Computed values

[a collision-limit estimate on CCSD(T)//PBE0-D3(BJ) with Lindemann falloff] gas-phase reaction NiCl2 → NiCl + Cl (remark: not checked against measurements; the program warned about an electronic state; a large T1 diagnostic): lg(k_upper / s⁻¹) at 300 °C, 100 Pa of N2 = -23.7
[a collision-limit estimate on ωB97M(2)//PBE0-D3(BJ) with Lindemann falloff] the gas-phase reaction CH3CH2N(CH3)CH3 → CH3CH2NCH3 + CH3 (remark: not checked against measurements): lg(k_upper / s⁻¹) at 300 °C, 100 Pa of N2 = -10.8